Simulation summary

- α-cristobalite SiO2(101) with 4.9 single silanols per nm², Si atom (in C2H9N2Si; bonded to N and 2 C, and to O of the surface) of the adsorbed product of the step O-SiMe2(NMe2)* + N2H4 → O-SiMe2(NHNH2)* + HNMe2 (earlier: SiMe2(NMe2)2 binds at O-H and loses NMe2 as HNMe2), coverage 0.61 per nm²: r2SCAN ΔSCF on r2SCAN+rVV10 geometries (remark: its lab check passed, but had no case like this; the product may have lower forms) silicon 2p3/2 ionisation energy referred to the adsorbate-free surface's vacuum level after calibration against a single measured line 106.95 eV, XPS chemical shift of Si 2p3/2 from the substrate component -1.70 eV, initial-state contribution to the Si 2p3/2 core-level shift relative to the substrate peak -1.49 eV, final-state contribution to the Si 2p3/2 core-level shift relative to the substrate peak -0.21 eV
- Si(111), with one H on each top Si atom, surface Si atom (bonded to H and 3 Si; 0.9 Å below the adsorbate-free surface's top heavy atom) beside reacted F2 (split into 2 × F (on Si)), coverage 0.87 per nm²: HSE06 ΔSCF on r2SCAN+rVV10 geometries (remark: other products may be lower) silicon 2p3/2 ionisation energy referred to the adsorbate-free surface's vacuum level after calibration against a single measured line 104.13 eV, XPS chemical shift of Si 2p3/2 from the substrate component 0.07 eV
- gaseous silanol (SiH3(OH)), Si atom (bonded to 3 H and O), isolated molecule: r2SCAN ΔSCF on r2SCAN+rVV10 geometries Si 2p3/2 photoelectron peak position on a vacuum-referenced binding-energy scale calibrated with one experimental line 107.64 eV, XPS chemical shift of Si 2p3/2 vs. Si bonded to 4 H in SiH4(g) 0.54 eV, Si 2p3/2 CLS in the initial-state approximation, relative to Si bonded to 4 H in an isolated SiH4 molecule 0.41 eV, screening contribution to the Si 2p3/2 binding energy shift with respect to Si bound to 4 H atoms in gaseous SiH4 0.13 eV
- clean (0001) face of Al2O3 in the alpha phase, Si atom (bonded to 4 Cl) of intact adsorbed SiCl4, surface coverage 0.73 nm⁻²: PBEsol ΔSCF on r2SCAN+rVV10 geometries (remark: its lab check passed, but had no case like this; at best metastable, as a reacted form is lower) silicon 2p3/2 ionisation energy referred to the adsorbate-free surface's vacuum level after calibration against a single measured line 109.58 eV
- clean β-Si3N4(0001) surface, surface Si atom (bonded to 3 N, and to C of the adsorbate; 0.2 Å below the adsorbate-free surface's top heavy atom) beside intact adsorbed AlMe2Cl, surface coverage 0.67 nm⁻²: HSE06 ΔSCF on r2SCAN+rVV10 geometries (remark: its lab check passed, but had no case like this; the surface is metastable, as it has a lower form; at best metastable, as a reacted form is lower) silicon 2p3/2 ionisation energy referred to the adsorbate-free surface's vacuum level after calibration against a single measured line 106.49 eV, XPS chemical shift of Si 2p3/2 from the substrate component -0.32 eV
- GaAs(110), with one OH on each top Ga and one H on each top As, Si atom (in C3H9Si; bonded to 3 C, and to O of the surface) of the adsorbed product of the step O-H* + SiMe3(NMe2) → O-SiMe3* + HNMe2, coverage 0.74 per nm²: HSE06 ΔSCF on r2SCAN+rVV10 geometries (remark: its lab check passed, but had no case like this; the surface is metastable, as it has a lower form; the product may have lower forms) silicon 2p3/2 ionisation energy referred to the adsorbate-free surface's vacuum level after calibration against a single measured line 105.12 eV
- 4H-SiC(0001), with one H on each top Si atom, surface Si atom (bonded to 3 C, and to Mo of the adsorbate; level with the adsorbate-free surface's top heavy atom) beside the adsorbed product of the step Si-H* + MoO2Cl2 → Si-MoO2Cl* + HCl, coverage 1.02 per nm²: r2SCAN ΔSCF on r2SCAN+rVV10 geometries (remark: its lab check passed, but had no case like this; the product may have lower forms) silicon 2p3/2 ionisation energy referred to the adsorbate-free surface's vacuum level after calibration against a single measured line 105.32 eV, XPS chemical shift of Si 2p3/2 from the substrate component -0.31 eV, initial-state contribution to the Si 2p3/2 core-level shift relative to the substrate peak -0.14 eV, final-state contribution to the Si 2p3/2 core-level shift relative to the substrate peak -0.17 eV
- bare C54-TiSi2(001), surface Si atom (bonded to 2 Si and 4 Ti, and to 2 Si of the adsorbate; 0.1 Å above the adsorbate-free surface's top heavy atom) beside intact adsorbed Si2H6, coverage 0.64 per nm²: PBEsol ΔSCF on r2SCAN+rVV10 geometries (remark: its lab check passed, but had no case like this; the thin slab distorts; the surface is metastable, as it has a lower form; partly dissociated, with a bond stretched by over 18%; at best metastable, as a reacted form is lower) Si 2p3/2 core-level binding energy (CLBE, Fermi-level reference, aligned to one measured peak) 99.66 eV, XPS chemical shift of Si 2p3/2 from the substrate component 0.50 eV
- bare (010) surface of NiSi (space group Pnma, b < a and b < c), surface Si atom (bonded to 4 Ni and Si, and to B of the adsorbate; 0.2 Å above the adsorbate-free surface's top heavy atom) beside intact adsorbed BCl3, surface coverage 0.89 nm⁻²: RPBE ΔSCF on r2SCAN+rVV10 geometries (remark: its lab check passed, but had no case like this; the thin slab distorts; the surface is metastable, as it has a lower form; at best metastable, as a reacted form is lower) Si 2p3/2 core-level binding energy (CLBE, Fermi-level reference, aligned to one measured peak) 99.12 eV, XPS chemical shift of Si 2p3/2 from the substrate component -0.56 eV
- bare CoSi2(111), ending in a Si-Co-Si trilayer, surface Si atom (bonded to 3 Co and Si, and to N of the adsorbate; 0.1 Å above the adsorbate-free surface's top heavy atom) beside reacted SiH2(NHtBu)2 (split into C8H21N2Si (on Co and Si) and H (on Co and Si)), coverage 0.91 per nm²: RPBE ΔSCF on r2SCAN+rVV10 geometries (remark: its lab check passed, but had no case like this; other products may be lower) Si 2p3/2 core-level binding energy (CLBE, Fermi-level reference, aligned to one measured peak) 99.61 eV, XPS chemical shift of Si 2p3/2 from the substrate component 0.11 eV
- bare Cu(111), Si atom (bonded to 4 H, and to 2 Cu of the surface) of intact adsorbed SiH4, coverage 1.14 per nm²: PBEsol ΔSCF on r2SCAN+rVV10 geometries (remark: its lab check passed, but had no case like this) Si 2p3/2 core-level binding energy (CLBE, Fermi-level reference, aligned to one measured peak) 100.12 eV
- clean Ru(0001), Si atom (bonded to 3 Ru of the surface) of the adsorbed product of the step SiH2Cl* → SiH2* + Cl* (earlier: SiH2Cl2 dissociates at its bond to Cl), surface coverage 0.99 nm⁻²: r2SCAN ΔSCF on r2SCAN+rVV10 geometries (remark: its lab check passed, but had no case like this; two H had left the Si atom beforehand, which the equation doesn't show; the product may have lower forms) Si 2p3/2 core-level binding energy (CLBE, Fermi-level reference, aligned to one measured peak) 98.37 eV
- clean Ir(111), Si atom (in SiH; bonded to H, and to 3 Ir of the surface) of reacted SiH4 (split into SiH (on Ir) and 3 × H (on Ir)), surface coverage 0.98 nm⁻²: r2SCAN ΔSCF on r2SCAN+rVV10 geometries (remark: its lab check passed, but had no case like this; other products may be lower) Si 2p3/2 core-level binding energy (CLBE, Fermi-level reference, aligned to one measured peak) 99.86 eV
- H/Si0.5Ge0.5(100)-(2×1) with two H per dimer, one on each atom, surface Si atom (bonded to Si and 2 Ge, and to O of the adsorbate; 0.1 Å below the adsorbate-free surface's top heavy atom) beside reacted CF3COOH (turned into C2H2F3O2 (with H from the slab, on Si)), surface coverage 0.82 nm⁻²: PBEsol ΔSCF on r2SCAN+rVV10 geometries (remark: one random arrangement of the alloy; other products may be lower) silicon 2p3/2 ionisation energy referred to the adsorbate-free surface's vacuum level after calibration against a single measured line 104.90 eV, XPS chemical shift of Si 2p3/2 from the substrate component 0.82 eV
- bare RuAl(110) surface, Si atom (in F3Si; bonded to 3 F, and to Ru of the surface) of reacted SiF4 (split into F3Si (on Ru) and F (on Al and Ru)), surface coverage 1.00 nm⁻²: RPBE ΔSCF on r2SCAN+rVV10 geometries (remark: its lab check passed, but had no case like this; other products may be lower) Si 2p3/2 core-level binding energy (CLBE, Fermi-level reference, aligned to one measured peak) 101.30 eV
- bare NiAl(110) surface, Si atom (bonded to H and 3 N) of intact adsorbed SiH(NMe2)3, surface coverage 1.08 nm⁻²: r2SCAN ΔSCF on r2SCAN+rVV10 geometries (remark: its lab check passed, but had no case like this; at best metastable, as a reacted form is lower; the hole is probably overscreened in this small cell) Si 2p3/2 core-level binding energy (CLBE, Fermi-level reference, aligned to one measured peak) 102.22 eV